First-principles data

claudetite I (arsenic trioxide), atomically thin sheet, 2-layer by MACE-MPA-0+D3(BJ) (machine-learned potential) => cleaving energy 0.44 J m-2
ordered Si0.25Ge0.75O2 in C2, neutral vacant O site (site 4 of 4), 24-atom host supercell, chemical potentials taken from the elemental phases by PBE+D3(BJ) => E_f 3.75 eV